Calculated properties

- tetragonal N4 Nb1 Zr4 [#87]: vdW-DF3-opt2 (remark: doubtful: it includes the strain energy of another functional's geometry) formation energy -1.73 eV per atom
- triclinic C11H24Cl6Tl2Te2 [#2]: r²SCAN+D3(BJ) theoretical band gap 2.74 eV
- tetragonal Ba3 O1 P2 Zn1 [#123]: optB88-vdW volume 31.0 Å³ per atom
- orthorhombic Bi1 Nb1 O4 [#36]: PBEsol (remark: doubtful) electron effective mass 0.77 electron masses
- monoclinic Nb1 Se6 W2 [#8]: r²SCAN+D3(BJ) volume 20.9 Å³ per atom
- beta′-MoO3, under an applied pressure of 4.5 GPa: PBEsol hole mass (harmonic mean over directions) 2.090 m_e
- cubic Al1 Ba1 O3 [#221]: LDA density of states within about 0.2 eV of the Fermi level 0.945 states/eV per atom, shear modulus (Hill average) 70.57 GPa, Young's modulus (Hill average) 185.1 GPa, elastic constant C11 245.2 GPa, elastic constant C12 123.0 GPa, elastic constant C44 77.70 GPa
- Sn4SSe2Te [P4/mmm]: PBEsol bulk modulus 54 GPa
- NbPd2Al [P63/mmc], on the lattice of HfPd2Al: HSE06 density of states within about 0.2 eV of the Fermi level 0.501 states/eV per atom
- tetragonal ordered Mg0.125Hg0.875Te [#121]: PET-OMAD-S (machine-learned potential) volume 34.5 Å³ per atom
- cubic O6 Pb2 Sr1 Ti1 [#216]: HSE06 formation energy -2.02 eV per atom
- tetragonal As1 Co1 Ni1 [#129]: PBEsol volume 12.0 Å³ per atom
- PuSi [F-43m]: HISS (remark: not the ground state; doubtful) theoretical band gap 0.23 eV
- cubic Co3 Cr1 [#221]: LAK density of states within about 0.2 eV of the Fermi level 1.361 states/eV per atom, mean Fermi velocity 2.152 10⁵ m/s
- Hf2Mo [C2/m], on the lattice of Ti2Mo: HSE06 density of states within about 0.2 eV of the Fermi level 0.608 states/eV per atom
- rhombohedral Nb4 Se10 W1 [#160]: r2SCAN (remark: doubtful: it includes the strain energy of another functional's geometry) formation energy -0.90 eV per atom